| Crystal | Space group | Functional | Elastic shear modulus [GPa] | E [GPa] |
|---|---|---|---|---|
| monoclinic scandium oxyfluoride | P21/c, monoclinic | r²SCAN | 69 | 181 |
| SnCu2Te3 | Imm2, orthorhombic | r²SCAN+rVV10 | 23 | 61 |
| Rh2Hf3C2 | P-3m1, trigonal | r²SCAN | 78 | 206 |
| Hf6C5 | C2/m | r²SCAN | 166 | 394 |
| Ir2Ta2Sr | I4/mmm, tetragonal | r²SCAN | 60 | 157 |
| quartz-type aluminum arsenate | - | r²SCAN | 27 | 65 |
| Bi4Ge3O12 | I-43d | r²SCAN | 45 | 108 |
| Sn2Au3Li3 | R3m, rhombohedral | r²SCAN | 15 | 42 |
| AlZr3C2 MAX phase | - | r²SCAN | 112 | 270 |
| Al5Ni2Ta | I4/mmm, tetragonal | r²SCAN | 97 | 241 |
| Pb6SrBa | R-3m, rhombohedral | r²SCAN | 13 | 34 |
| In4BiAs3 | P-43m | r²SCAN+rVV10 | 24 | 62 |
| ZnRhHf | Cmcm, orthorhombic | r²SCAN | 69 | 182 |
| cubic pyrochlore bismuth pyrotitanate | - | r²SCAN | 81 | 213 |
| delta′-strontium metasilicate | - | r²SCAN | 45 | 115 |
| Zn2SiO4 | I-42d | r²SCAN | 47 | 127 |